Calculated properties

DFT-r2SCAN run on Cd2SeTe (P-4m2), +1% uniaxial strain along [100] finished: lowest ω_opt(Γ) (< 0 if imaginary) = 38.01 cm⁻¹
PET-OMat-S (machine-learned potential) run on PbSi5Ge6 (C222) finished: lowest ω_opt(Γ) (< 0 if imaginary) = 54.56 cm⁻¹
SevenNet-l3i5 (machine-learned potential) run on Mg2GaAl3O8 (R3m) finished: lowest ω_opt(Γ) (< 0 if imaginary) = 203.9 cm⁻¹
MACE-MPA-0 (machine-learned potential) run on Ti2Si2O7 (C2/m) finished: lowest ω_opt(Γ) (< 0 if imaginary) = 92.58 cm⁻¹
DFT-r2SCAN run on In2ScPd3 (P4/mmm) finished: lowest ω_opt(Γ) (< 0 if imaginary) = 68.02 cm⁻¹
MACE-MPA-0 (machine-learned potential) run on TaCr2B4 (Immm) finished: lowest ω_opt(Γ) (< 0 if imaginary) = 178.7 cm⁻¹
DFT-PBEsol run on ScInGa2S6 (Imm2) finished: lowest ω_opt(Γ) (< 0 if imaginary) = -149.6 cm⁻¹
MACE-MPA-0 (machine-learned potential) run on Sr3Cu2Zn2Sb4 (P-3m1) finished: lowest ω_opt(Γ) (< 0 if imaginary) = 29.37 cm⁻¹
PET-OMat-S (machine-learned potential) run on Co5PtAl6 (Cmmm) finished: lowest ω_opt(Γ) (< 0 if imaginary) = 115.6 cm⁻¹
PET-OMat-S (machine-learned potential) run on FeBi2F8 (C2/m) finished: lowest ω_opt(Γ) (< 0 if imaginary) = 74.16 cm⁻¹
DFT-PBEsol run on Mn2Ni3Au3 (Pmmm) finished: lowest ω_opt(Γ) (< 0 if imaginary) = 82.67 cm⁻¹
DFT-HSE06 run on LuAu2 (P6/mmm), +1.2% uniaxial strain along [0001] finished: lowest ω_opt(Γ) (< 0 if imaginary) = 47.10 cm⁻¹
SevenNet-0 (machine-learned potential) run on Mn4PtNi5 (C2/m) finished: lowest ω_opt(Γ) (< 0 if imaginary) = 49.63 cm⁻¹
DFT-PBEsol run on IrRhNi2Al4 (R-3m) finished: lowest ω_opt(Γ) (< 0 if imaginary) = 94.74 cm⁻¹
MACE-MPA-0 (machine-learned potential) run on Pd2Fe3Co2 (Imm2) finished: lowest ω_opt(Γ) (< 0 if imaginary) = 65.32 cm⁻¹
HSE06+D3 run on COTe (R3m), at 1 GPa finished: lowest ω_opt(Γ) (< 0 if imaginary) = 88.45 cm⁻¹
BEEF-vdW run on IrGe2 (Fm-3m) finished: lowest ω_opt(Γ) (< 0 if imaginary) = 155.5 cm⁻¹
DFT-PBEsol run on YInOS2 (P4/nmm) finished: lowest ω_opt(Γ) (< 0 if imaginary) = 26.89 cm⁻¹
MACE-MPA-0+D3(BJ) (machine-learned potential) run on ordered SnTe0.25S1.75 (P3m1), +1.5% biaxial strain in the (0001) plane finished: lowest ω_opt(Γ) (< 0 if imaginary) = 66.30 cm⁻¹
DFT-PBEsol run on PbCu3Te2Se2 (Fmm2) finished: lowest ω_opt(Γ) (< 0 if imaginary) = 49.29 cm⁻¹
SevenNet-l3i5 (machine-learned potential) run on Mn4Ni (I4/m) finished: lowest ω_opt(Γ) (< 0 if imaginary) = 173.7 cm⁻¹
Stillinger-Weber (force field) run on CdZn4S3Se2 (I-4m2) finished: lowest ω_opt(Γ) (< 0 if imaginary) = 59.61 cm⁻¹
PET-MAD-S 1.6 (machine-learned potential) run on Ta2SiC (P63/mmc) finished: lowest ω_opt(Γ) (< 0 if imaginary) = 72.87 cm⁻¹
DFT-PBEsol run on HgBe3S3Te (R3m) finished: lowest ω_opt(Γ) (< 0 if imaginary) = 16.74 cm⁻¹